L12 Cu3Au (space group Pm-3m), (111) surface, 4.3 Å film by r²SCAN => mean nearest-neighbor separation 2.568 Å, film thickness measured between the outermost atomic centers 2.397 Å, shortest nearest-neighbor distance 2.542 Å
ZrS2 (space group P21/c), (010)-oriented surface, 6.3 Å thick by GGA-PBEsol => mean nearest-neighbor separation 2.417 Å, film thickness measured between the outermost atomic centers 5.005 Å, shortest nearest-neighbor distance 2.347 Å
CdGeN2 (space group P3m1), (11-20) surface, 6.6 Å film by GGA-PBEsol => mean nearest-neighbor separation 1.899 Å, film thickness measured between the outermost atomic centers 5.623 Å, shortest nearest-neighbor distance 1.744 Å
Ge4Se3Te (space group Cmc21), 2D form, 2L by rev-vdW-DF2 => mean nearest-neighbor separation 2.608 Å, height difference Δz between the highest and lowest atoms 8.855 Å, avg. interlayer spacing 5.894 Å
TiNbC2 (space group P4/mmm), (110)-oriented surface, 11.0 Å thick by GGA-PBEsol => mean nearest-neighbor separation 2.122 Å, film thickness measured between the outermost atomic centers 8.857 Å, shortest nearest-neighbor distance 2.049 Å
Ge2Sb2Te5 (space group Cm), (010)-oriented surface, 9.0 Å thick by GGA-PBEsol => mean nearest-neighbor separation 2.794 Å, film thickness measured between the outermost atomic centers 6.574 Å, shortest nearest-neighbor distance 2.695 Å
SnPtS4 (space group P2/m), 2D form, 1-layer slab by PBE+D3(BJ) => mean nearest-neighbor separation 2.430 Å, height difference Δz between the highest and lowest atoms 2.827 Å, lattice parameter along the a axis 3.607 Å, unit cell dimension b 6.231 Å
GaAs, (10-10)-cut slab, ≈10 Å thick, As → N substitution at the outermost As sites by DFT-LDA => mean nearest-neighbor separation 2.178 Å, height difference Δz between the highest and lowest atoms 6.532 Å, nearest-neighbor distance between a substituted site and the rest of the film 1.831 Å